1. Si-Si cleavage step in aqueous OH⁻ etching of the silicon beneath the native oxide (modeled with the Si(OSiH3)(SiH3)2-SiH3 cluster), 1 M etchant, 3 more waters treated explicitly, associative channel: r2SCAN-D4/SMD//B3LYP-D4 (remark: this method missed its lab check; rough, as its top isn't a saddle) Gibbs energy barrier at 25 °C (largest rise from the reactants or any minimum reached first) 36.7 kJ/mol, log10 of the Eyring rate per bond in s⁻¹ (25 °C, 1 mol/L of etchant) 6.4
2. aqueous Ge(OH)3-OSiH3 + NH3 reaction (Ge–O cleavage, SiGe oxide cluster model), with 3 extra explicit water molecules and 1 M etchant, via an associative route other than the lowest route identified: ωB97M-V/SMD//B3LYP-D4 (remark: this method missed its lab check) Gibbs energy barrier at 25 °C (largest rise from the reactants or any minimum reached first) 82.5 kJ/mol
3. Si-Si bond cleavage in Si(SiH3)2(OH)-SiH3 (a cluster model of silicon) by HF2⁻ in aqueous solution, 1 M etchant, 3 more waters treated explicitly, associative channel: ωB97M-V/SMD//B3LYP-D4 (remark: this method missed its lab check; rough, as its top isn't a saddle) Gibbs energy barrier at 25 °C (largest rise from the reactants or any minimum reached first) 74.3 kJ/mol, log10 of the Eyring rate per bond in s⁻¹ (25 °C, 1 mol/L of etchant) -0.2, log10 of the second-order Eyring rate constant per bond in L mol⁻¹ s⁻¹ (25 °C, dilute limit) -0.2
4. the aqueous cleavage of the Si-Ge bond of Si(OSiH3)3-GeH3 (a cluster model of SiGe under its native oxide) by HF, 3 further explicit waters, etchant at 1 mol/L, associative path: ωB97M-V/C-PCM//B3LYP-D4 (remark: this method missed its lab check; ωB97M-V's barriers for Ge and SiGe are far above those from measured etch rates) Gibbs energy barrier at 25 °C (largest rise from the reactants or any minimum reached first) 92.6 kJ/mol, log10 of the Eyring rate per bond in s⁻¹ (25 °C, 1 mol/L of etchant) -3.4
5. Ge–O bond cleavage in Ge(OH)3-OSi(OH)3, a cluster model of oxidized SiGe, via acidic hydrolysis with H3O⁺ in aqueous solution, 1 M etchant, 3 more waters treated explicitly, associative channel: LC-ωPBE-D3(BJ)/SMD//B3LYP-D4 (remark: this method missed its lab check; probably too high, as the hydronium must stay beside the bond) Gibbs energy barrier at 25 °C (largest rise from the reactants or any minimum reached first) 71.2 kJ/mol, log10 of the Eyring rate per bond in s⁻¹ (25 °C, 1 mol/L of etchant) 0.3
6. Si-O hydrolysis aided by H2NCH2CH2NH2 (aqueous, SiO2 modeled as the cluster Si(OH)F2-OSiH3), 1 M etchant, 3 more waters treated explicitly, associative channel: ωB97M-V/C-PCM//B3LYP-D4 (remark: this method missed its lab check) Gibbs energy barrier at 25 °C (largest rise from the reactants or any minimum reached first, even off the path) 53.5 kJ/mol, log10 of the Eyring rate per bond in s⁻¹ (25 °C, 1 mol/L of etchant) 3.4
7. the aqueous cleavage of the Si-C bond of Si(CH2SiH3)2(OH)-CH2SiH3 (a cluster model of SiC or SiCO) by HF, 3 further explicit waters, etchant at 1 mol/L, dissociative path: LC-ωPBE-D3(BJ)/SMD//B3LYP-D4 (remark: this method missed its lab check) Gibbs energy barrier at 25 °C (largest rise from the reactants or any minimum reached first) 151.3 kJ/mol, log10 of the Eyring rate per bond in s⁻¹ (25 °C, 1 mol/L of etchant) -13.7
8. the aqueous cleavage of the Si-O bond of Si(OH)3-OSiH3 (a cluster model of SiO2) by H2O2 (keeping its O-O bond), 3 further explicit waters, etchant at 1 mol/L, associative path: DLPNO-CCSD(T)/CBS//B3LYP-D4 plus ωB97M-V/SMD solvation (remark: this method missed its lab check) Gibbs energy barrier at 25 °C (largest rise from the reactants or any minimum reached first) 98.2 kJ/mol, log10 of the Eyring rate per bond in s⁻¹ (25 °C, 1 mol/L of etchant) -4.4
9. aqueous oxidation of the Si-Si bond of Si(BH3⁻)(SiH3)(OH)-SiH3 (a cluster model of silicon with boron) by H2O2, 3 extra explicit waters, c(etchant) = 1 mol/L, oxidation in one step: PBE0-D3(BJ)/SMD//B3LYP-D4 (remark: this method missed its lab check) Gibbs energy barrier at 25 °C (largest rise from the reactants or any minimum reached first) 111.3 kJ/mol, log10 of the Eyring rate per bond in s⁻¹ (25 °C, 1 mol/L of etchant) -6.7
10. the aqueous cleavage of the Si-O bond of Si(OH)F2-OSiH3 (a cluster model of SiO2) by water (helped by NH3), 3 further explicit waters, etchant at 1 mol/L, an alternative to the lowest path found, associative path: LC-ωPBE-D3(BJ)/SMD//B3LYP-D4 (remark: this method missed its lab check) Gibbs energy barrier at 25 °C (largest rise from the reactants or any minimum reached first) 64.8 kJ/mol
11. EDA-assisted Si–Si hydrolysis step in aqueous silicon etching (cluster model Si(SiH3)(OH)2-SiH3), 1 M etchant, 3 more waters treated explicitly, associative channel: ωB97M-V/C-PCM//B3LYP-D4 (remark: this method missed its lab check) Gibbs energy barrier at 25 °C (largest rise from the reactants or any minimum reached first) 52.7 kJ/mol, log10 of the Eyring rate per bond in s⁻¹ (25 °C, 1 mol/L of etchant) 3.6
12. Si-Si bond oxidation in an aqueous medium with HO2⁻ as the oxidant (silicon represented by a SiH(OH)2-SiH3 cluster), 1 M etchant, +3 explicit H2O, multi-step oxidation: ωB97M-V/C-PCM//B3LYP-D4 (remark: this method missed its lab check) Gibbs energy barrier at 25 °C (largest rise from the reactants or any minimum reached first) 26.0 kJ/mol, log10 of the Eyring rate per bond in s⁻¹ (25 °C, 1 mol/L of etchant) 8.2
13. the aqueous cleavage of the Si-O bond of Si(OH)3-OH by HF, 2 further explicit waters, etchant at 1 mol/L, an alternative to the lowest path found, associative path: LC-ωPBE-D3(BJ)/SMD//B3LYP-D4 (remark: this method missed its lab check) Gibbs energy barrier at 25 °C (largest rise from the reactants or any minimum reached first) 73.4 kJ/mol
14. aqueous cleavage of the Si-Cl bond of Si(SiH3)3-Cl (a cluster model of silicon after a halogen's etch) by water (helped by F⁻), direct reaction in 1 M etchant without forming an adduct, 3 extra explicit solvent waters: r2SCAN-D4/SMD//B3LYP-D4 (remark: this method missed its lab check; rough, as its top isn't a saddle) Gibbs energy barrier at 25 °C (largest rise from the reactants or any minimum reached first, even off the path) 56.8 kJ/mol, log10 of the Eyring rate per bond in s⁻¹ (25 °C, 1 mol/L of etchant) 2.9
15. aqueous reaction Si(NH2)2NH(SiH2NH) (ring cluster model of silicon nitride) + HF2⁻ with Si–N cleavage at Si(NH2)2-NH, with 3 extra explicit water molecules and 1 M etchant, via an associative route other than the lowest route identified: ωB97M-V/C-PCM//B3LYP-D4 (remark: this method missed its lab check; ωB97M-V's Si-N barriers are far below those from measured etch rates) Gibbs energy barrier at 25 °C (largest rise from the reactants or any minimum reached first) 57.9 kJ/mol
16. aqueous cleavage of the Si-O bond of SiH2(SiH3)-OH (a cluster model of silicon) by F⁻, 1 M etchant, 3 more waters treated explicitly, associative channel: PBE0-D3(BJ)/SMD//B3LYP-D4 (remark: this method missed its lab check; rough, as its top isn't a saddle) Gibbs energy barrier at 25 °C (largest rise from the reactants or any minimum reached first) 81.2 kJ/mol, log10 of the Eyring rate per bond in s⁻¹ (25 °C, 1 mol/L of etchant) -1.4
17. the aqueous cleavage of the Si-Si bond of Si(SiH3)(OH)2-SiH3 (a cluster model of silicon) by OH⁻ with N(CH3)4⁺, 3 further explicit waters, etchant at 1 mol/L, its parts already together, associative path: LC-ωPBE-D3(BJ)/SMD//B3LYP-D4 (remark: this method missed its lab check) Gibbs energy barrier at 25 °C (largest rise from the reactants or any minimum reached first) 56.8 kJ/mol, log10 of the Eyring rate per bond in s⁻¹ (25 °C, 1 mol/L of preassociated etchant) 2.8
18. aqueous cleavage of the Si-O bond of Si(OH)3-OB(OH)3⁻ (a cluster model of borosilicate glass) by water, model with 3 extra explicit waters, reacting associatively in pure water: r2SCAN-D4/SMD//B3LYP-D4 (remark: this method missed its lab check) Gibbs energy barrier at 25 °C (largest rise from the reactants or any minimum reached first) 91.9 kJ/mol, log10 of the Eyring rate per bond in s⁻¹ (25 °C, in pure water) -3.3
19. reaction of HCl with Si(OH)3–OSi(OH)3 (model compound for SiO2) that cleaves the Si–O linkage in aqueous solution, 1 mol dm⁻³ preassociated etchant, 3 further water molecules treated explicitly, direct adduct-free route, not the lowest-lying one located: LC-ωPBE-D3(BJ)/SMD//B3LYP-D4 (remark: this method missed its lab check) Gibbs energy barrier at 25 °C (largest rise from the reactants or any minimum reached first) 85.1 kJ/mol
20. the aqueous cleavage of the Ge-N bond of Ge(OH)3-NH2 (a cluster model of the oxidised surface of a nitride of Ge) by H2O2 (keeping its O-O bond), 3 further explicit waters, etchant at 1 mol/L, an alternative to the lowest path found, associative path: ωB97M-V/C-PCM//B3LYP-D4 (remark: this method missed its lab check) Gibbs energy barrier at 25 °C (largest rise from the reactants or any minimum reached first) 52.3 kJ/mol
21. Ge-Si hydrolysis aided by H2NCH2CH2NH2 (aqueous, SiGe modeled as the cluster Ge(SiH3)(OH)2-SiH3), 1 M etchant, 3 more waters treated explicitly, associative channel: r2SCAN-D4/SMD//B3LYP-D4 (remark: this method missed its lab check; ωB97M-V's barriers for Ge and SiGe are far above those from measured etch rates) Gibbs energy barrier at 25 °C (largest rise from the reactants or any minimum reached first) 90.9 kJ/mol, log10 of the Eyring rate per bond in s⁻¹ (25 °C, 1 mol/L of etchant) -3.1
22. the aqueous cleavage of the B-O bond of [B(OH)3-OSiH3]⁻ (a cluster model of borosilicate glass) by water, 3 further explicit waters, in pure water, dissociative path: DLPNO-CCSD(T)/CBS//B3LYP-D4 plus ωB97M-V/SMD solvation (remark: this method missed its lab check) Gibbs energy barrier at 25 °C (largest rise from the reactants or any minimum reached first) 45.2 kJ/mol, log10 of the Eyring rate per bond in s⁻¹ (25 °C, in pure water) 4.9
23. acid hydrolysis of the Ga–P bond in the GaP cluster model Ga(OH)2(H2O)-PH2 by aqueous H3O⁺, 6 extra explicit H2O, [etchant] = 1 M, hydrolysis pathway: PBE0-D3(BJ)/SMD//B3LYP-D4 (remark: this method missed its lab check; the metal has fewer neighbors than in many solids, so may react far more easily than its film; the metal may hold too few waters; ωB97M-V's barriers on metals are below measured ones) Gibbs energy barrier at 25 °C (largest rise from the reactants or any minimum reached first) 59.8 kJ/mol, log10 of the Eyring rate per bond in s⁻¹ (25 °C, 1 mol/L of etchant) 2.3
24. aqueous cleavage of the Si-Si bond of SiH(OSiH3)2-SiH3 (a cluster model of silicon's native oxide) by F⁻, 1 M etchant, 3 more waters treated explicitly, associative channel: DLPNO-CCSD(T)/CBS//B3LYP-D4 plus ωB97M-V/SMD solvation (remark: this method missed its lab check; B3LYP-D4 and ωB97M-V disagree, so the saddle may be misplaced) Gibbs energy barrier at 25 °C (largest rise from the reactants or any minimum reached first) 63.1 kJ/mol, log10 of the Eyring rate per bond in s⁻¹ (25 °C, 1 mol/L of etchant) 1.7
25. H3PO4-induced Ti–N bond rupture in the oxidized titanium nitride surface model Ti(OH)3-NH2 under aqueous conditions, with 3 extra explicit water molecules and 1 M etchant, route where the new group first attaches to the metal: ωB97M-V/SMD//B3LYP-D4 (remark: this method missed its lab check; the metal has fewer neighbors than in many solids, so may react far more easily than its film; the metal may hold too few waters; ωB97M-V's barriers on metals are below measured ones) Gibbs energy barrier at 25 °C (largest rise from the reactants or any minimum reached first) 38.9 kJ/mol, log10 of the Eyring rate per bond in s⁻¹ (25 °C, 1 mol/L of etchant) 6.0
26. aqueous SiF3-CH2SiH3 + H2O reaction (Si–C cleavage, cluster model of SiC or SiCO), competing associative path, not the lowest found, 3 extra explicit waters, pure water: PBE0-D3(BJ)/SMD//B3LYP-D4 (remark: this method missed its lab check) Gibbs energy barrier at 25 °C (largest rise from the reactants or any minimum reached first) 146.7 kJ/mol
27. Si–N bond rupture upon H2SO4 attack on the silicon nitride model compound Si(NH2)3-NH2 in aqueous media, 1 M pre-complexed etchant, +3 explicit H2O, associative route, alternative to the lowest route found: PBE0-D3(BJ)/SMD//B3LYP-D4 (remark: this method missed its lab check; ωB97M-V's Si-N barriers are far below those from measured etch rates) Gibbs energy barrier at 25 °C (largest rise from the reactants or any minimum reached first) 40.4 kJ/mol
28. aqueous cleavage of the Si-O bond of SiF-O at a corner of the cage Si4O6, whose other corners bear H (a cluster model of SiO2) by HF2⁻, etchant conc. 1 M, 3 added explicit waters, 2nd alternate to the lowest path located, associative type: ωB97M-V/C-PCM//B3LYP-D4 (remark: this method missed its lab check) Gibbs energy barrier at 25 °C (largest rise from the reactants or any minimum reached first) 38.6 kJ/mol
29. breaking of the Ge-Si bond in a cluster model of SiGe, Ge(GeH3)(SiH3)(OH)-SiH3, on reaction with HF2⁻ in the aqueous phase, direct reaction in 1 M etchant without forming an adduct, 3 extra explicit solvent waters: r2SCAN-D4/SMD//B3LYP-D4 (remark: this method missed its lab check; rough, as its top isn't a saddle; ωB97M-V's barriers for Ge and SiGe are far above those from measured etch rates) Gibbs energy barrier at 25 °C (largest rise from the reactants or any minimum reached first) 142.2 kJ/mol, log10 of the Eyring rate per bond in s⁻¹ (25 °C, 1 mol/L of etchant) -12.1
30. Si–H bond-breaking reaction of Si(OH)2F-H with water in the aqueous phase, model with 3 extra explicit waters, reacting associatively in pure water: LC-ωPBE-D3(BJ)/SMD//B3LYP-D4 (remark: this method missed its lab check) Gibbs energy barrier at 25 °C (largest rise from the reactants or any minimum reached first) 86.0 kJ/mol, log10 of the Eyring rate per bond in s⁻¹ (25 °C, in pure water) -2.3
31. reaction of H3PO4 with Si(CH3)3–NHSiH3 (model compound for SiCN) that cleaves the Si–N linkage in aqueous solution, direct reaction in 1 M etchant without forming an adduct, 3 extra explicit solvent waters: PBE0-D3(BJ)/SMD//B3LYP-D4 (remark: this method missed its lab check; ωB97M-V's Si-N barriers are far below those from measured etch rates) Gibbs energy barrier at 25 °C (largest rise from the reactants or any minimum reached first) 50.0 kJ/mol, log10 of the Eyring rate per bond in s⁻¹ (25 °C, 1 mol/L of etchant) 4.0
32. Y–O bond cleavage in Y(OH)F(H2O)-OY(OH)2(H2O) (a cluster model of Y2O3) by F⁻ in aqueous solution, with 3 more explicit water molecules and 1 mol dm⁻³ etchant, entering group attaches to the metal first, not the most favourable route found: LC-ωPBE-D3(BJ)/SMD//B3LYP-D4 (remark: this method missed its lab check; the metal has fewer neighbors than in many solids, so may react far more easily than its film; the metal may hold too few waters; ωB97M-V's barriers on metals are below measured ones; forms with a further bridge, which can be much lower, were left out) Gibbs energy barrier at 25 °C (largest rise from the reactants or any minimum reached first) 47.4 kJ/mol